Computed values

DFT-r2SCAN gives Na2Ti6O13 (sodium hexatitanate) in C2/m a mean net atomic charge of Na from Bader analysis of 0.91 e, a mean net atomic charge of Ti from Bader analysis of 2.33 e and a mean net atomic charge of O from Bader analysis of -1.21 e. r²SCAN+rVV10 predicts that mercury cadmium telluride (HgCdTe2) in P3m1 has a mean net atomic charge of Hg from Bader analysis of 0.19 e, a mean net atomic charge of Cd from Bader analysis of 0.60 e and a mean net atomic charge of Te from Bader analysis of -0.39 e. DFT-r2SCAN gives lithium lanthanum selenide (Li3LaSe3) in R-3 a mean net atomic charge of Li from Bader analysis of 0.88 e, a mean net atomic charge of La from Bader analysis of 1.85 e and a mean net atomic charge of Se from Bader analysis of -1.50 e. DFT-r2SCAN predicts that SrRuO3 (SRO) in C2/c has a mean net atomic charge of Sr from Bader analysis of 1.62 e, a mean net atomic charge of Ru from Bader analysis of 1.78 e and a mean net atomic charge of O from Bader analysis of -1.13 e. r²SCAN+rVV10 predicts that Cl6 Fr2 Si1 in Fm-3m has a mean net atomic charge of Fr from Bader analysis of 0.89 e, a mean net atomic charge of Si from Bader analysis of 2.86 e and a mean net atomic charge of Cl from Bader analysis of -0.77 e. DFT-r2SCAN predicts that rubidium ytterbium niobium oxide (Rb2YbNb2O7) in I4/mmm has a mean net atomic charge of Rb from Bader analysis of 0.85 e, a mean net atomic charge of Yb from Bader analysis of 1.86 e, a mean net atomic charge of Nb from Bader analysis of 2.80 e and a mean net atomic charge of O from Bader analysis of -1.31 e. DFT-r2SCAN gives the Ca-Sc-Ni compound CaSc2Ni9 in R-3m a mean net atomic charge of Ca from Bader analysis of 1.32 e, a mean net atomic charge of Sc from Bader analysis of 1.55 e and a mean net atomic charge of Ni from Bader analysis of -0.49 e. DFT-r2SCAN gives Ba5Si8O21 in C2/c a mean net atomic charge of Ba from Bader analysis of 1.68 e, a mean net atomic charge of Si from Bader analysis of 3.32 e and a mean net atomic charge of O from Bader analysis of -1.66 e. DFT-r2SCAN predicts that yttrium silver carbide (Y2AgC) in P21/m has a mean net atomic charge of Y from Bader analysis of 1.70 e, a mean net atomic charge of Ag from Bader analysis of -1.11 e and a mean net atomic charge of C from Bader analysis of -2.30 e. DFT-r2SCAN predicts that barium silver gallium silicide (Ba2AgGa4Si3) in P-4m2 has a mean net atomic charge of Ba from Bader analysis of 1.23 e, a mean net atomic charge of Ag from Bader analysis of -0.53 e, a mean net atomic charge of Ga from Bader analysis of -0.03 e and a mean net atomic charge of Si from Bader analysis of -0.60 e. r²SCAN+rVV10 gives lithium thallium cadmium bromide (LiTl2CdBr5) in Cmc21 a mean net atomic charge of Li from Bader analysis of 0.89 e, a mean net atomic charge of Tl from Bader analysis of 0.69 e, a mean net atomic charge of Cd from Bader analysis of 1.09 e and a mean net atomic charge of Br from Bader analysis of -0.67 e. DFT-r2SCAN gives hafnium niobium silicide (HfNbSi) in I4/mmm a mean net atomic charge of Hf from Bader analysis of 1.40 e, a mean net atomic charge of Nb from Bader analysis of 0.40 e and a mean net atomic charge of Si from Bader analysis of -1.80 e.